With r²SCAN, we obtain for an O atom (neighbours Ga at 1.84 Å (which has 3 O), Zn at 1.95 Å (5 O), Zn at 1.98 Å (5 O); 2.53 Å from the defect) at an O vacancy (charge 0; the missing O was bonded to 1 In, 1 Ga and 2 Zn; nearest metals Ga at 1.5 Å, Zn at 1.7 Å, In at 2.3 Å, Zn at 2.6 Å and Zn at 3.3 Å) in amorphous InGaZnO$_4$ (remark: not checked against measurements; a learned potential made the glass; with the core hole its sign may differ) an initial-state chemical shift of the O 1s binding energy from its mean in the defect-free film of -0.72 eV and an initial-state O 1s core-level binding energy shift relative to the same atom in the defect-free structure of -0.23 eV.